DFT results

At the PBEsol level, Ir<sub>4</sub>SrP<sub>3</sub> (P4/mmm) shows a formation energy per atom of -0.69 eV/atom.
According to PBEsol, AlB<sub>6</sub>P<sub>7</sub> (R3) has a formation energy per atom of -0.34 eV/atom.